Calculated properties

Ba2BiFeO6 in Fm-3m (transition: Néel) was studied in r2SCAN+U fit to orders, where its Weiss constant from a fit to ordered spin states equals -727 K, its spin-wave bandwidth (total-energy mapping method) equals 56 meV and its magnon velocity from energy mapping equals 34.9 km/s.
Within r2SCAN+rVV10 fit to orders, the cesium cobalt oxide CsCoO2 in Cmce (transition: Néel) is found to have a Weiss constant from a fit to ordered spin states of -273 K, a spin-wave bandwidth (total-energy mapping method) of 219 meV and a magnon velocity from energy mapping of 50.0 km/s.
the copper iron bromide CuFeBr4 in P-42c (transition: Néel) was studied in r2SCAN+rVV10 fit to orders, where its Weiss constant from a fit to ordered spin states equals 47 K.
Within r2SCAN+U fit to orders, the iron gallium oxide Fe2GaO4 in Imma (transition: Néel) is found to have a Weiss constant from a fit to ordered spin states of 77 K.
Within r2SCAN fit to orders, spinel MgCr2S4 (transition: Curie) is found to have a Weiss constant from a fit to ordered spin states of 192 K, a spin-wave bandwidth (total-energy mapping method) of 53 meV and a spin-wave stiffness constant from a fit to the energies of magnetic configurations of 30 meV Å².
In experiments on KVF3 (cubic perovskite, Pm-3m), the Curie-Weiss temperature is -220 K (magnetic susceptibility). Within r2SCAN+U fit to orders, the potassium vanadium fluoride KVF3 in P6_3/mmc (transition: Néel) is found to have a Weiss constant from a fit to ordered spin states of -506 K, a spin-wave bandwidth (total-energy mapping method) of 64 meV and a magnon velocity from energy mapping of 24.1 km/s.
the gallium molybdenum oxide Ga3MoO6 in R-3 (transition: Néel) was studied in r2SCAN+U fit to orders, where its Weiss constant from a fit to ordered spin states equals -1923 K, its spin-wave bandwidth (total-energy mapping method) equals 318 meV and its magnon velocity from energy mapping equals 99.9 km/s.
Fe2O(PO4) in C2/c (transition: Néel) was studied in r2SCAN+U fit to orders, where its Weiss constant from a fit to ordered spin states equals 120 K.
Within r2SCAN+U fit to orders, NiTeO4 in I4_1md (transition: Néel) is found to have a Weiss constant from a fit to ordered spin states of -132 K.
Within r2SCAN fit to orders, the gadolinium mercury selenide Gd2HgSe4 in I-42d (transition: Néel) is found to have a Weiss constant from a fit to ordered spin states of -6 K and a spin-wave bandwidth (total-energy mapping method) of 0.000 meV.
the lithium osmium niobium oxide Li2OsNbO6 in R3 (transition: Néel) was studied in r2SCAN fit to orders, where its Weiss constant from a fit to ordered spin states equals -542 K.
CsFeO2 in I-42d (transition: Néel) was studied in r2SCAN+U fit to orders, where its Weiss constant from a fit to ordered spin states equals -1461 K, its spin-wave bandwidth (total-energy mapping method) equals 139 meV and its magnon velocity from energy mapping equals 44.4 km/s.